DFT results

ReTe2 (P-6m2) by rev-vdW-DF2 → formation energy 0.2 eV per atom